Simulation summary

Formula & Case & Theory & Remark & Result \\
\hline
OH- and H-passivated Si(100)-(2×1) with one of each on every dimer and the OH groups lined up on a single side of the row & reaction O-H* + MoCl5 → O-MoCl4* + HCl, 1.18 nm² supercell, gas pressure 10 Pa & transition-state theory on optB88-vdW//r2SCAN+rVV10 & not checked against measurements; a lower, reacted state exists; other bonds change too & activation energy from the local Arrhenius slope for gaseous product desorption at 250 °C 0.26 eV; common logarithm of k$_{des}$ in s⁻¹ for the volatile product at 250 °C 12.1 \\
amorphous Si3N4 with 4.3 NH2 and 4.3 NH per nm² & reaction N-H* + Cu(dmap)2 → N-Cu(dmap)* + Hdmap (Cu(dmap)2 = bis(1-dimethylamino-2-propoxo)copper), 2.33 nm² cell, gas at 10 Pa & transition-state theory on ωB97M-V//r2SCAN+rVV10 & not checked against measurements; its edge-sharing tetrahedra may be unusually reactive; one patch of a glass that a learned potential made; the slab has a lower form & activation energy from the local Arrhenius slope for gaseous product desorption at 250 °C 0.98 eV; common logarithm of k$_{des}$ in s⁻¹ for the volatile product at 250 °C 10.4 \\
amorphous SiO2 with 4.1 OH per nm² & reaction O-H* + Ir(MeCp)(chd) → O-Ir(chd)* + MeCpH (Ir(MeCp)(chd) = (1,3-cyclohexadiene)(methylcyclopentadienyl)iridium), 1.45 nm² cell, gas at 10 Pa & transition-state theory on optB88-vdW//r2SCAN+rVV10 & not checked against measurements; one patch of a glass that a learned potential made; the slab has a lower form & activation energy from the local Arrhenius slope for gaseous product desorption at 250 °C 1.29 eV; common logarithm of k$_{des}$ in s⁻¹ for the volatile product at 250 °C 6.3 \\
bare TiN(100) & reaction [CH3O]* + Mo(cht)(CO)3 → [CH3O]Mo(cht)(CO)2* + CO (Mo(cht)(CO)3 = tricarbonyl(cycloheptatriene)molybdenum) at a full inhibitor layer of trimethoxy(propyl)silane (bound by Si(nPr)(OMe)3 → SiC5H13O2* + CH3O*; 1.7 per nm²), less one molecule per cell,, 1.78 nm² cell, gas at 10 Pa & transition-state theory on rev-vdW-DF2//r2SCAN+rVV10 & not checked against measurements; a spectator ligand has slipped on or left its metal; the separated products may be too high; with estimated vibrations & activation energy from the local Arrhenius slope for gaseous product desorption at 250 °C 0.97 eV; common logarithm of k$_{des}$ in s⁻¹ for the volatile product at 250 °C 7.5 \\
bare Cu(111) & reaction [C6H6N]* + Si2Cl6 → Cl* + [C6H6N]Si(SiCl3)Cl2 at a full inhibitor layer of aniline (bound by aniline → C6H6N* + ½ H2; 5.4 per nm²), 1.48 nm² cell, gas at 10 Pa & transition-state theory on r2SCAN+rVV10 & not checked against measurements; a surface atom is drawn up, over an unknown barrier; with estimated vibrations & activation energy from the local Arrhenius slope for gaseous product desorption at 400 °C 0.85 eV; log10 of the frequency factor for desorption of the gaseous product in s⁻¹ at 400 °C 18.1; common logarithm of k$_{des}$ in s⁻¹ for the volatile product at 400 °C 11.7 \\
amorphous HfO2 with 6.7 OH per nm² & reaction O-H* + Hf(MeCp)2Me(OMe) → O-Hf(MeCp)2Me* + MeOH (Hf(MeCp)2Me(OMe) = methoxo(methyl)bis(methylcyclopentadienyl)hafnium) at a full inhibitor layer of ethanol (bound by EtOH + OH* → C2H5O* + H2O; 5.9 per nm²), 1.19 nm² cell, gas at 10 Pa & transition-state theory on ωB97M-V//r2SCAN+rVV10 & not checked against measurements; a surface atom is drawn up, over an unknown barrier; one patch of a glass that a learned potential made; the separated products may be too high; with estimated vibrations & activation energy from the local Arrhenius slope for gaseous product desorption at 250 °C 0.40 eV; common logarithm of k$_{des}$ in s⁻¹ for the volatile product at 250 °C 11.9 \\
amorphous WO3 with 4.1 OH per nm² (a model of tungsten's native oxide), carrying the product of O-H* + Ru(dmbd)(CO)3 → O-Ru(CO)3(dmbd·H)* & reaction Ru(CO)3(dmbd·H)* + H2 → Ru(CO)2(dmbd·H)(H2)* + CO, 1.46 nm² cell, gas at 10 Pa & transition-state theory on ωB97M-V//r2SCAN+rVV10 & not checked against measurements; one patch of a glass that a learned potential made; with estimated vibrations & activation energy from the local Arrhenius slope for gaseous product desorption at 250 °C 0.21 eV; common logarithm of k$_{des}$ in s⁻¹ for the volatile product at 250 °C 11.3 \\
OH-terminated disordered RuO$_{2}$ layer on Ru(0001) at 3.8 OH/nm², modelling native ruthenium oxide & reaction O-H* + Ti(NMe2)4 → O-Ti(NMe2)3* + HNMe2 (Ti(NMe2)4 = tetrakis(dimethylamido)titanium), 1.57 nm² supercell, gas pressure 10 Pa & transition-state theory on rev-vdW-DF2//r2SCAN+rVV10 & not checked against measurements; its electronic state is in doubt; one patch of a glass that a learned potential made & activation energy from the local Arrhenius slope for gaseous product desorption at 250 °C 0.75 eV; common logarithm of k$_{des}$ in s⁻¹ for the volatile product at 250 °C 11.8 \\
amorphous MoO3 with 4.1 OH per nm² (a model of molybdenum's native oxide), carrying the product of Mo(MeCp)(CO)2(NO) → Mo(MeCp)(CO)(NO)* + CO & reaction Mo(MeCp)(CO)(NO)* + H2 → MoH(CO)(NO)* + MeCpH, 1.46 nm² supercell, gas pressure 10 Pa & transition-state theory on rev-vdW-DF2//r2SCAN+rVV10 & not checked against measurements; its electronic state is in doubt; one patch of a glass that a learned potential made; the precursor's own reaction is doubtful & activation energy from the local Arrhenius slope for gaseous product desorption at 250 °C 0.88 eV; common logarithm of k$_{des}$ in s⁻¹ for the volatile product at 250 °C 9.4 \\
amorphous Ta$_{2}$O$_{5}$ (4.7 OH per nm²) after chemisorption of molybdenocene dihydride (MoCp2H2) as O-MoH(C$_{5}$H$_{5}$)$_{2}$* at O-H* sites with release of H$_{2}$ & reaction MoH(C5H5)2* + H2 → MoH2(C5H5)2* + H* (with that H on an atom that held the fragment, and then MoC10H12 leaves to the gas), 1.27 nm² supercell, gas pressure 10 Pa & transition-state theory on r2SCAN+rVV10 & not checked against measurements; one patch of a glass that a learned potential made; the precursor's own reaction is doubtful; the slab has a lower form & activation energy from the local Arrhenius slope for gaseous product desorption at 250 °C 1.23 eV; log10 of the frequency factor for desorption of the gaseous product in s⁻¹ at 250 °C 18.5; common logarithm of k$_{des}$ in s⁻¹ for the volatile product at 250 °C 6.7 \\
Ru(0001) (clean surface) & reaction [C6H5O3P]H* + Ru(EtCp)2 → [C6H5O3P]Ru(EtCp)* + EtCpH (Ru(EtCp)2 = bis(ethylcyclopentadienyl)ruthenium) at a full inhibitor layer of phenylphosphonic acid (bound by PhPO3H2 → PC6H6O3* + ½ H2; 1.9 per nm²), 1.57 nm² supercell, gas pressure 10 Pa & transition-state theory on rev-vdW-DF2//r2SCAN+rVV10 & not checked against measurements; with estimated vibrations & activation energy from the local Arrhenius slope for gaseous product desorption at 250 °C 2.01 eV; common logarithm of k$_{des}$ in s⁻¹ for the volatile product at 250 °C -0.6 \\
(0001)-oriented hexagonal La$_{2}$O$_{3}$ with a hydroxyl-terminated surface carrying 10.0 OH sites per nm² & reaction C6H6N* + H* → aniline at a full inhibitor layer of aniline (bound by aniline + OH* → C6H6N* + H2O; 3.3 per nm²), 1.20 nm² supercell & transition-state theory on HSE06-D3(BJ)//r2SCAN+rVV10 & r2SCAN+rVV10 missed its lab check on layers' densities and losses; other bonds change too; the slab has a lower form; the surface has many forms, and lower ones may exist & activation energy from the local Arrhenius slope for gaseous product desorption at 250 °C 1.01 eV; common logarithm of k$_{des}$ in s⁻¹ for the volatile product at 250 °C 8.2 \\
clean TiC(100) surface & reaction [C4H9S]* + Hf(NMe2)4 → NMe2* + [C4H9S]Hf(NMe2)3 (Hf(NMe2)4 = tetrakis(dimethylamido)hafnium) at a full inhibitor layer of butanethiol (bound by BuSH → C4H9S* + H*; 2.5 per nm²), less one molecule per cell,, 1.21 nm² supercell, gas pressure 10 Pa & transition-state theory on optB88-vdW//r2SCAN+rVV10 & not checked against measurements; the separated products may be too high; with estimated vibrations & activation energy from the local Arrhenius slope for gaseous product desorption at 250 °C 1.82 eV; common logarithm of k$_{des}$ in s⁻¹ for the volatile product at 250 °C 4.3 \\
OH-terminated amorphous InGaZnO$_{4}$ (6.9 OH nm⁻²) & reaction Ru(PhEt)(Et-chd) → Ru(PhEt)* + Et-chd (Ru(PhEt)(Et-chd) = (1-ethyl-1,4-cyclohexadiene)(ethylbenzene)ruthenium), 1.16 nm² supercell, gas pressure 10 Pa & transition-state theory on optB88-vdW//r2SCAN+rVV10 & not checked against measurements; one patch of a glass that a learned potential made; the slab has a lower form; with estimated vibrations & activation energy from the local Arrhenius slope for gaseous product desorption at 250 °C 0.94 eV; common logarithm of k$_{des}$ in s⁻¹ for the volatile product at 250 °C 5.3 \\
Mo(110) (clean surface) & reaction C8H20NSi* + H2 → SiMe2(nBu)(NMe2) + H* at a full inhibitor layer of butyl(dimethylamino)dimethylsilane (bound by SiMe2(nBu)(NMe2) → SiC8H20N* + ½ H2; 2.0 per nm²), 1.54 nm² supercell, gas pressure 10 Pa & transition-state theory on r2SCAN+rVV10 & this method missed its lab check on layers' densities and losses & activation energy from the local Arrhenius slope for gaseous product desorption at 250 °C 1.11 eV; log10 of the frequency factor for desorption of the gaseous product in s⁻¹ at 250 °C 19.7; common logarithm of k$_{des}$ in s⁻¹ for the volatile product at 250 °C 8.9 \\
W(110) (clean surface) & reaction C6H9* + H2 → BuCCH + H* at a full inhibitor layer of 1-hexyne (bound by BuCCH → C6H9* + ½ H2; 5.4 per nm²), 1.48 nm² supercell, gas pressure 10 Pa & transition-state theory on rev-vdW-DF2//r2SCAN+rVV10 & r2SCAN+rVV10 missed its lab check on layers' densities and losses & activation energy from the local Arrhenius slope for gaseous product desorption at 250 °C 3.81 eV; common logarithm of k$_{des}$ in s⁻¹ for the volatile product at 250 °C -16.2 \\
bare C54-TiSi$_{2}$(001) slab & reaction C4H9S* + H2O → BuSH + OH* at a full inhibitor layer of butanethiol (bound by BuSH → C4H9S* + H*; 5.1 per nm²), 1.57 nm² supercell, gas pressure 10 Pa & transition-state theory on r2SCAN+rVV10 & this method missed its lab check on layers' densities and losses; the slab has a lower form & activation energy from the local Arrhenius slope for gaseous product desorption at 250 °C 0.78 eV; log10 of the frequency factor for desorption of the gaseous product in s⁻¹ at 250 °C 18.7; common logarithm of k$_{des}$ in s⁻¹ for the volatile product at 250 °C 11.2 \\
hydroxylated (0001) face of hexagonal wurtzite ZnO with OH in bridging positions at 5.6 groups per nm² & reaction O-H* + RuCp2 → O-Ru(C5H5)* + CpH (RuCp2 = bis(cyclopentadienyl)ruthenium), 1.08 nm² supercell, gas pressure 10 Pa & transition-state theory on HSE06-D3(BJ)//r2SCAN+rVV10 & not checked against measurements; the polar slab has an unscreened field & activation energy from the local Arrhenius slope for gaseous product desorption at 250 °C 0.71 eV; common logarithm of k$_{des}$ in s⁻¹ for the volatile product at 250 °C 11.4 \\
bare NiAl(110) & reaction [C4H9S]* + Hf(NMe2)4 → NMe2* + [C4H9S]Hf(NMe2)3 (Hf(NMe2)4 = tetrakis(dimethylamido)hafnium) at a full inhibitor layer of butanethiol (bound by BuSH → C4H9S* + ½ H2; 6.5 per nm²), 0.92 nm² cell, gas at 10 Pa & transition-state theory on r2SCAN+rVV10 & not checked against measurements; a surface atom is drawn up, over an unknown barrier; the separated products may be too high; with estimated vibrations & activation energy from the local Arrhenius slope for gaseous product desorption at 250 °C 1.28 eV; log10 of the frequency factor for desorption of the gaseous product in s⁻¹ at 250 °C 23.0; common logarithm of k$_{des}$ in s⁻¹ for the volatile product at 250 °C 10.6 \\
amorphous Al$_{2}$O$_{3}$ surface with an OH density of 7.2 nm⁻² and chemisorbed O-Mo(PhEt)(PhEt·H)* formed when Mo(PhEt)2 reacts at O-H* with H transferred to one ethylbenzene ligand & reaction Mo(PhEt)(PhEt·H)* + H2 → MoH(PhEt)* + PhEt·H2, 2.22 nm² supercell, gas pressure 10 Pa & transition-state theory on rev-vdW-DF2//r2SCAN+rVV10 & not checked against measurements; one patch of a glass that a learned potential made; the slab has a lower form; with estimated vibrations & activation energy from the local Arrhenius slope for gaseous product desorption at 250 °C 1.09 eV; common logarithm of k$_{des}$ in s⁻¹ for the volatile product at 250 °C 9.0 \\
wurtzite CoO(0001) with 5.7 bridging OH per nm² (a model of cobalt's native oxide), carrying the product of Mo(CO)6 → Mo(CO)5* + CO & reaction Mo(CO)5* + H2 → Mo(CO)4(H2)* + CO, 1.40 nm² cell, gas at 10 Pa & transition-state theory on rev-vdW-DF2//r2SCAN+rVV10 & not checked against measurements; this method nearly closes the oxide's gap & activation energy from the local Arrhenius slope for gaseous product desorption at 250 °C 0.83 eV; common logarithm of k$_{des}$ in s⁻¹ for the volatile product at 250 °C 8.2 \\